Within LAK, VMnAl (space group No. 107) is found to have a DOS within ~0.2 eV of E_F of 0.847 states/eV per atom and a Fermi-surface average of v_F of 2.666 10⁵ m/s.

Within vdW-DF2, TaWMo2N4 (space group No. 164) (at p = 3 GPa) is found to have a DOS within ~0.2 eV of E_F of 0.340 states/eV per atom.

Within PBEsol+SOC, KMnS2 (space group No. 119) (remark: not the ground state) is found to have a DOS within ~0.2 eV of E_F of 0.397 states/eV per atom, a highest spin moment of any atom of 3.533 μ_B and a magnitude of the largest atomic orbital magnetic moment of 0.004 μ_B.

La2Ag3NiAl2 (space group No. 156) was studied in DFT-LDA, where its DOS within ~0.2 eV of E_F equals 0.782 states/eV per atom.

Within rev-vdW-DF2, HfTaGaC (space group No. 164) (biaxial ε_∥ = +0.5%, (11-20) plane) is found to have a DOS within ~0.2 eV of E_F of 0.288 states/eV per atom.

Si3C (space group No. 164) was studied in r²SCAN, where its DOS within ~0.2 eV of E_F equals 0.154 states/eV per atom.

RuNiGaSi (space group No. 47) (in the RuNiGaAl lattice) was studied in WC, where its DOS within ~0.2 eV of E_F equals 0.615 states/eV per atom, its Fermi-surface average of v_F equals 3.558 10⁵ m/s and its highest spin moment of any atom equals 0.000 μ_B.

Within GGA-PBEsol, MgPt2Ni (space group No. 65) ([010]–[100] shear strain: +4.5%) is found to have a DOS within ~0.2 eV of E_F of 0.986 states/eV per atom, a Fermi-surface average of v_F of 3.558 10⁵ m/s, a highest spin moment of any atom of 0.000 μ_B, an E_strain of 9.739 meV atom⁻¹, a shearing stress (τ) of 5.013 GPa and a spin polarization ratio near the Fermi energy of -7.92 %.

Within PBEsol+SOC, SrIrCuZn (space group No. 160) is found to have a DOS within ~0.2 eV of E_F of 0.443 states/eV per atom.

La3AuGa2 (space group P4/mmm) was studied in vdW-DF2 (remark: doubtful), where its DOS within ~0.2 eV of E_F equals 1.116 states/eV per atom.

Ti6MoSn (space group No. 200) was studied in GGA-PBEsol, where its DOS within ~0.2 eV of E_F equals 1.822 states/eV per atom.

SnSiP2 (space group No. 122) was studied in DFT-LDA, where its DOS within ~0.2 eV of E_F equals 0.139 states/eV per atom.

MnRh2Al3 (space group P4/mmm) (+1.5% biaxial strain in the (001) plane, other dimensions held) was studied in LDA (VWN), where its DOS within ~0.2 eV of E_F equals 0.394 states/eV per atom, its spin polarization ratio near the Fermi energy equals -3.28 % and its highest spin moment of any atom equals 2.271 μ_B.

NiAl5 (space group No. 12) was studied in r²SCAN-L, where its DOS within ~0.2 eV of E_F equals 0.383 states/eV per atom.

BaMg4Sn2Si (space group No. 123) (in the BaMg4Ge2Si lattice) was studied in GGA-PBEsol, where its DOS within ~0.2 eV of E_F equals 0.254 states/eV per atom.

YPt2Zn3 (space group Imm2) (on the lattice of YPt2Au3) was studied in r²SCAN+SOC, where its DOS within ~0.2 eV of E_F equals 0.368 states/eV per atom.

Within rMS-RPBEl, Si7C (space group No. 115) is found to have a DOS within ~0.2 eV of E_F of 0.028 states/eV per atom.

palladium(II,IV) fluoride (PdF3) (space group No. 167) was studied in GGA-PBEsol, where its DOS within ~0.2 eV of E_F equals 0.705 states/eV per atom.

SrMgZn2Ge2 (space group No. 164) was studied in GGA-PBEsol, where its DOS within ~0.2 eV of E_F equals 0.211 states/eV per atom, its Hill-averaged shear modulus G_H equals 28.77 GPa, its Hill Young's modulus E_H equals 73.64 GPa, its elastic constant C11 equals 123.1 GPa, its elastic constant C12 equals 44.52 GPa and its elastic constant C13 equals 36.18 GPa.

Mg2Cu2Al (space group No. 71) was studied in HSE, where its DOS within ~0.2 eV of E_F equals 0.265 states/eV per atom.

Within HSE, PtPd5 (space group No. 65) is found to have a DOS within ~0.2 eV of E_F of 1.208 states/eV per atom.

Within SCAN, SrCd (space group Pm-3m) is found to have a DOS within ~0.2 eV of E_F of 0.692 states/eV per atom and a Fermi-surface average of v_F of 6.287 10⁵ m/s.

Mg4RhNi (space group No. 123) was studied in r²SCAN+SOC (remark: doubtful), where its DOS within ~0.2 eV of E_F equals 0.376 states/eV per atom.

Within HSE, NbCr2Si (space group No. 40) is found to have a DOS within ~0.2 eV of E_F of 0.443 states/eV per atom.